| Crystal | Case | Functional | Remark | Result |
|---|---|---|---|---|
| silanol-terminated SiO2(101) in the α-cristobalite structure, α_OH = 4.9 OH/nm² (single silanols only) | reaction O-Hf(MeCp)2(OMe)* → O-HfH(MeCp)2* + H2C=O (β-hydride elimination; following O-H* + Hf(MeCp)2Me(OMe) → O-Hf(MeCp)2(OMe)* + CH4; the grafted Hf is bonded to one O of the surface), 1.63 nm² supercell | transition-state theory on r²SCAN+rVV10 | not checked against measurements; a lower path may exist | log k (base 10, s⁻¹), 100 °C -22.5; log k (base 10, s⁻¹), 200 °C -15.0; log k (base 10, s⁻¹), 300 °C -10.1; log k (base 10, s⁻¹), 400 °C -6.7 |
| H:Si(111) surface | reaction SiCl4(g) + H* → SiCl3* + HCl(g) (exchange with a surface group; the two bonds swap partners) at a surface Si atom, cell area 1.15 nm² | transition-state theory on HSE06-D3(BJ)//r²SCAN+rVV10 with a CCSD(T) cluster correction | not checked against measurements | log10(k/s⁻¹) from the adsorbed state at 800 °C -0.6; log10(k/s⁻¹) from the adsorbed state at 1000 °C 1.5 |